Cs2Se in Fm-3m was studied in evGW0 from PBE, where its least direct gap by evGW0 equals 4.23 eV. Within evGW0 from PBE, tetragonal cesium tetrachloromercurate (Cs₂HgCl₄) in No. 139 is found to have a least direct gap by evGW0 of 4.77 eV. cubic NiRb₂H₆ in No. 225 was studied in evGW0 from PBE, where its least direct gap by evGW0 equals 5.91 eV. Within evGW0 from r2SCAN, trigonal HfAs₂O₆F₂ in No. 147 is found to have a least direct gap by evGW0 of 8.45 eV. tetragonal Li₇AsSe₂ in No. 139 was studied in evGW0 from PBE, where its least direct gap by evGW0 equals 3.45 eV. Within evGW0 from PBE, tetragonal IrCaBaH₅ in No. 129 is found to have a least direct gap by evGW0 of 1.07 eV. Measurements on BiTeBr (P3m1) find a smallest direct gap of 0.59 eV (absorption edge). trigonal bismuth tellurobromide (BiTeBr) in No. 156 was studied in evGW0 from PBE, where its least direct gap by evGW0 equals 1.95 eV. hexagonal NaBC in No. 194 was studied in evGW0 from PBE, where its least direct gap by evGW0 equals 2.03 eV.